Within ωB97X-D3(BJ), the gas-phase abstraction Ti(CH3)2Cp2 + CH3 → Ti(CH2)(CH3)Cp2 + CH4 is found to have a Hirshfeld charge on the Ti in the first product of 0.31 e, a C-H distance (new bond in the second product) of 1.10 Å, a C-H Mayer bond order (new bond in the second product) of 1.00 and a Hirshfeld charge on the C in the second product of -0.17 e.